First-principles data

1. (001)-oriented Nb8Ta3 surface in No. 12, 6.2 Å film: hybrid DFT (HSE06) computed band gap 0.00 eV